{"formula": "anatase TiO₂", "sg": "I4₁/amd", "case": "Al substitutional on Ti (Al_Ti), net spin 1 μB at charge 0 and 0 μB at charge -1", "xc": "HISS", "remark": "the same atoms are lower as another defect; the carrier changes its orbital on the way; the host also self-traps holes; from an extrapolated curve; such barriers missed their lab check, and real ones can be far lower", "classical hole-capture energy barrier from the crossing of the configuration-coordinate curves, initial charge -1 [eV]": 0.01}
{"formula": "β-Ga2O3", "sg": "C2/m", "case": "interstitial O, net spin 0 μB at charge 0 and 1 μB at charge -1, in a metastable form at charge 0", "xc": "HSE06", "remark": "one charge is never the lowest (negative U); one vibration describes it poorly; the host also self-traps holes; such barriers missed their lab check, and real ones can be far lower", "classical hole-capture energy barrier from the crossing of the configuration-coordinate curves, initial charge -1 [eV]": 0.21}
{"formula": "wurtzite ZnO", "case": "Ir substitutional on Zn (Ir_Zn), net spin 1 μB at charge +2 and 2 μB at charge +1", "xc": "r²SCAN", "remark": "such barriers missed their lab check, and real ones can be far lower", "classical hole-capture energy barrier from the crossing of the configuration-coordinate curves, initial charge +1 [eV]": 0.01}
{"formula": "monoclinic HfO₂", "case": "S–H defect pair (S_O–Hᵢ), on the O site with 3 Hf neighbours at a mean 2.08 Å, net spin 0 μB at charge +1 and 1 μB at charge 0", "xc": "r²SCAN", "remark": "one charge is never the lowest (negative U); from an extrapolated curve; such barriers missed their lab check, and real ones can be far lower", "classical e⁻ capture barrier (CCD curve crossing, q_initial = +1) [eV]": 0.13, "Marcus electron-capture barrier, q = +1 [eV]": 0.14}
{"formula": "α-Al₂O₃", "sg": "R3̄c", "case": "Y–vacancy defect pair (Y_Al–V_O), net spin 0 μB at charge 0 and 1 μB at charge -1", "xc": "DD-r2SCAN", "remark": "such barriers missed their lab check, and real ones can be far lower", "classical e⁻ capture barrier (CCD curve crossing, q_initial = 0) [eV]": 0.12, "Marcus electron-capture barrier, q = 0 [eV]": 0.13}
{"formula": "diamond cubic Si", "sg": "Fd-3m", "case": "Au on Si's site next to Sn on Si's site, net spin 1 μB at charge 0 and 0 μB at charge -1", "xc": "r²SCAN", "remark": "the carrier changes its orbital on the way; such barriers missed their lab check, and real ones can be far lower", "classical e⁻ capture barrier (CCD curve crossing, q_initial = 0) [eV]": 0.03, "Marcus electron-capture barrier, q = 0 [eV]": 0.02, "Marcus barrier for valence-band hole capture by the -1 charge state [eV]": 0.59}
{"formula": "wurtzite GaN", "sg": "P63mc", "case": "Ge on Ga's site next to a vacancy of N, net spin 0 μB at charge +2 and 1 μB at charge +1, in a metastable form at charge +1", "xc": "HSE06", "remark": "the pair isn't bound at some charges; from an extrapolated curve; such barriers missed their lab check, and real ones can be far lower", "classical e⁻ capture barrier (CCD curve crossing, q_initial = +2) [eV]": 0.01}
{"formula": "zinc-blende CdTe", "sg": "F-43m", "case": "Cr on Cd's site, net spin 3 μB at charge +1 and 4 μB at charge 0", "xc": "r²SCAN", "remark": "from an extrapolated curve; such barriers missed their lab check, and real ones can be far lower", "classical e⁻ capture barrier (CCD curve crossing, q_initial = +1) [eV]": 0.98, "classical hole-capture energy barrier from the crossing of the configuration-coordinate curves, initial charge 0 [eV]": 0.01}
{"formula": "alpha-quartz SiO₂", "case": "vacancy–H defect pair (V_Si–Hᵢ), net spin 1 μB at charge 0 and 0 μB at charge -1, in a metastable form at charge -1", "xc": "r²SCAN", "remark": "the carrier changes its orbital on the way; such barriers missed their lab check, and real ones can be far lower", "classical e⁻ capture barrier (CCD curve crossing, q_initial = 0) [eV]": 0.80, "Marcus electron-capture barrier, q = 0 [eV]": 0.25, "Marcus barrier for valence-band hole capture by the -1 charge state [eV]": 0.14}
{"formula": "monoclinic ZrO₂", "case": "Au substitutional on Zr (Au_Zr), net spin 0 μB at charge -1 and 1 μB at charge -2", "xc": "DD-r2SCAN", "remark": "the host also self-traps holes; such barriers missed their lab check, and real ones can be far lower", "classical hole-capture energy barrier from the crossing of the configuration-coordinate curves, initial charge -2 [eV]": 1.21, "Marcus barrier for valence-band hole capture by the -2 charge state [eV]": 0.91}
{"formula": "rutile SnO₂", "case": "Ir substitutional on Sn (Ir_Sn), net spin 2 μB at charge +1 and 1 μB at charge 0", "xc": "r²SCAN", "remark": "such barriers missed their lab check, and real ones can be far lower", "classical e⁻ capture barrier (CCD curve crossing, q_initial = +1) [eV]": 0.00, "Marcus electron-capture barrier, q = +1 [eV]": 0.00, "classical hole-capture energy barrier from the crossing of the configuration-coordinate curves, initial charge 0 [eV]": 0.11, "Marcus barrier for valence-band hole capture by the 0 charge state [eV]": 0.11}
{"formula": "4H-SiC", "sg": "P6₃mc", "case": "As–Cl defect pair (As_Si–Cl_C), on the hexagonal site of Si and the quasi-cubic site of C, net spin 0 μB at charge +2 and 1 μB at charge +1, in a metastable form at charge +1", "xc": "DD-r2SCAN", "remark": "such barriers missed their lab check, and real ones can be far lower", "classical hole-capture energy barrier from the crossing of the configuration-coordinate curves, initial charge +1 [eV]": 2.02, "Marcus barrier for valence-band hole capture by the +1 charge state [eV]": 1.39}
{"formula": "zincblende GaAs", "case": "Be–vacancy defect pair (Be_Ga–V_As), net spin 0 μB at charge +2 and 1 μB at charge +1", "xc": "DD-r2SCAN", "remark": "one charge is never the lowest (negative U); such barriers missed their lab check, and real ones can be far lower", "classical hole-capture energy barrier from the crossing of the configuration-coordinate curves, initial charge +1 [eV]": 0.00, "Marcus barrier for valence-band hole capture by the +1 charge state [eV]": 0.00}
{"formula": "α-quartz GeO2", "sg": "P3121", "case": "Y on Ge's site, net spin 1 μB at charge 0 and 0 μB at charge -1", "xc": "r²SCAN", "remark": "the same atoms are lower as another defect; one vibration describes it poorly; such barriers missed their lab check, and real ones can be far lower", "classical e⁻ capture barrier (CCD curve crossing, q_initial = 0) [eV]": 0.96}
{"formula": "cubic BAs", "sg": "F4̄3m", "case": "Cr substitutional on B (Cr_B), net spin 3 μB at charge 0 and 4 μB at charge -1", "xc": "HSE06", "remark": "the carrier changes its orbital on the way; from an extrapolated curve; such barriers missed their lab check, and real ones can be far lower", "classical e⁻ capture barrier (CCD curve crossing, q_initial = 0) [eV]": 0.50, "classical hole-capture energy barrier from the crossing of the configuration-coordinate curves, initial charge -1 [eV]": 1.72}
{"formula": "InGaZnO4", "sg": "P2/m", "case": "Al on Ga's site next to a vacancy of Ga, with its cations ordered, net spin 1 μB at charge -2 and 0 μB at charge -3, in a metastable form at charge -3", "xc": "HISS", "remark": "the carrier changes its orbital on the way; from an extrapolated curve; such barriers missed their lab check, and real ones can be far lower", "classical hole-capture energy barrier from the crossing of the configuration-coordinate curves, initial charge -3 [eV]": 0.11}